According to RPBE, V_O near the nitrided SiO$_2$/polar-face 4H-SiC interface (2.1 Å into the amorphous SiO2 from interface 1, the Si face, (0001), of 4H-SiC against nitrided SiO2, total charge 0, reaction: Si-Si + HF → Si-F + H-Si) (remark: one path at one site in one model; an end point may not be fully relaxed; not checked against measurements) has an initial-state energy, E$_{IS}$, with the lone neutral site and HF in the gas phase as the energy zero of -0.08 eV, a saddle-point energy relative to the neutral site and HF at infinite separation of 0.88 eV and an energy of the final state with respect to the neutral site plus free HF of -2.00 eV.